compound & case & functional & Bader charge of N (one atom 1.8 Å from the defect's centre) [e] & Bader charge of N (mean over 2 atoms 1.9 Å from the defect's centre) [e] & Bader charge of Si (one atom 2.8 Å from the defect's centre) [e] & Bader charge of Si (one atom 2.9 Å from the defect's centre) [e] & Bader charge of N (mean over 3 atoms 3.0 Å from the defect's centre) [e] & Bader charge of Si (mean over 2 atoms 3.2 Å from the defect's centre, the lower in value of 2 sorts there) [e] \\
\hline
beta-trisilicon tetranitride & complex formed by a C-on-Si substitution and a N monovacancy, net charge +3, on the nitrogen lattice site with 3 N–Si bonds of 1.73 Å & r2SCAN meta-GGA & -1.83 & -1.81 & 3.07 & 3.07 & -2.30 & 2.96 \\